## PtTa$_{7}$ (space group I4/mmm, No. 139), -1.5% uniaxial strain along [100], other dimensions held
rSCAN results
average DOS within approximately ±0.2 eV of the Fermi level: 0.661 states/eV per atom

## Zn3InSnSe2 (space group R-3m), on the lattice of Ni3InSnSe2
GGA-PBEsol results
average DOS within approximately ±0.2 eV of the Fermi level: 0.175 states/eV per atom

## As$_{2}$CaLaPd$_{2}$ (space group P$\bar{3}$m1, No. 164)
HSE06 results
average DOS within approximately ±0.2 eV of the Fermi level: 0.208 states/eV per atom
shear modulus (VRH average): 35.41 GPa
VRH-averaged elastic modulus E: 93.11 GPa
elastic constant C$_{11}$: 168.8 GPa
elastic constant C$_{12}$: 102.4 GPa
elastic constant C$_{13}$: 38.55 GPa

## FeS (iron(II) sulfide) (space group P4/nmm, No. 129), +2% uniaxial strain along [100]
HSE06+D3(BJ) results
average DOS within approximately ±0.2 eV of the Fermi level: 0.272 states/eV per atom
mean magnitude of the group velocity on the Fermi surface: 4.908 10⁵ m/s
strain-induced change in total energy: 1.048 meV atom⁻¹
applied uniaxial stress (σ > 0 for tension): 0.731 GPa